First-principles data

formula, space group, functional, E_form [eV atom⁻¹]
SrPdSb, P63/mmc, r2SCAN+SOC, -1.01